Simulation summary

formula	space group	method	remark	result
Cd₂SeTe	No. 156	MACE-MPA-0 (machine-learned potential)	-	min. optical phonon freq. at Γ (imag. as negative) 31.21 cm-1
boron phosphide	No. 187	DFT-r2SCAN	doubtful: it includes the strain energy of another functional's geometry	energy relative to zinc blende 1458 meV per atom